crystal, space group, theory, DOS near EF (about ±0.2 eV) [states/eV per atom], Fermi velocity averaged over the Fermi surface [10⁵ m/s]
NbWCr2, Fm-3m, revTPSS, 0.627, 5.081